crystal & symmetry & theory & remark & formation energy from the elements [eV per atom] & experimental value \\
\hline
CsS$_{3}$F & R3m & GGA-PBEsol & - & -0.7 & - \\
nickel monosilicide & Pmmn & LAK & doubtful: it includes the strain energy of another functional's geometry & -0.3 & NiSi (Pnma): formation enthalpy -20.5 kcal/mol (298 K) \\